First-principles data

tetragonal CaLaCo$_{4}$Ge$_{4}$ [P4/mmm]; PET-OMat-S (machine-learned potential); shear modulus (Hill average): 55.91 GPa; Young's modulus (Hill average): 141.0 GPa; elastic constant C11: 176.4 GPa; elastic constant C12: 56.55 GPa; elastic constant C13: 73.55 GPa; elastic constant C33: 129.3 GPa
Zr2Ti3C5 [R-3m], neutral Zr vacancy, 40-atom cell, from the pure elements; DFT-PBEsol; formation energy: 9.26 eV
cubic ZrCu$_{2}$Ga [Fm-3m]; BEEF-vdW; density of states within about 0.4 eV of the Fermi level: 0.319 states/eV per atom
Hf2TaS4Se2 [C2/m], sheet, 2 layers; HSE06+D3(BJ); theoretical band gap: 0.00 eV
tetragonal dizinc titanate (Zn$_{2}$TiO$_{4}$) [P4$_{3}$22], vanadium substituting for titanium, 1/4 substitution; DSH; theoretical gap between filled and empty levels: 4.906 eV; net spin moment of the cell: 1 μB; largest spin moment on one atom: 1.006 μB
orthorhombic HfMoN$_{2}$ [Pnma], (100) surface, 13.6 Å thick; DFT-HSE06 (remark: doubtful: it includes the strain energy of another functional's geometry); surface energy: 3.33 J/m²
orthorhombic RuIr [Pmma], (001) surface, 9.4 Å thick; DFT-HSE06 (remark: doubtful: it includes the strain energy of another functional's geometry); surface energy: 3.22 J/m²
trigonal W$_{3}$SnS$_{7}$Se [P3m1], neutral tungsten monovacancy ($\mathrm{V_{W}}$) (site 2 of 3), supercell size: 36 atoms; r²SCAN+rVV10; density of states within about 0.4 eV of the Fermi level: 0.088 states/eV per atom
trigonal Ge$_{2}$Bi$_{2}$S$_{5}$ [P-3m1], 2D sheet, 2-layer stack; rVV10; ionization potential: 6.01 eV
Zr3ScFeCo3 [C2/c]; MACE-MPA-0 (machine-learned potential); formation energy: -0.28 eV per atom
tetragonal ordered Mg$_{0.4}$Zn$_{0.6}$S [I-4m2]; GAM (remark: doubtful: it includes the strain energy of another functional's geometry); formation energy: -0.82 eV per atom
tetragonal RuCoNi [I4mm], (100) surface, 10.2 Å thick; DFT-r2SCAN; density of states within about 0.2 eV of the Fermi level: 0.969 states/eV per atom; spin polarisation near the Fermi level: -23.52 %; largest spin moment on one atom: 2.118 μB
monoclinic ordered Ta$_{0.75}$Nb$_{0.25}$W$_{2}$ [Cm]; DFT-PBEsol; theoretical band gap: 0.00 eV
monoclinic ScSbO$_{4}$ [P2$_{1}$/c]; DFT-HSE06; onset of strong absorption (10 per μm): 5.484 eV; reflectance at 589 nm: 10.54 %; refractive index at 589 nm: 1.961; extinction coefficient at 589 nm: 0.000; refractive index at 193 nm: 2.462; extinction coefficient at 193 nm: 0.452
tetragonal La$_{2}$Rh$_{4}$AlGe$_{3}$ [P-4m2], neutral rhodium monovacancy ($\mathrm{V_{Rh}}$) (site 3 of 3), supercell size: 30 atoms, reference: pure elements; DFT-PBEsol; formation energy: 1.65 eV
Pt$_{3}$SeS$_{5}$, 2D sheet; DFT-HSE06 (remark: doubtful); electron affinity: 4.15 eV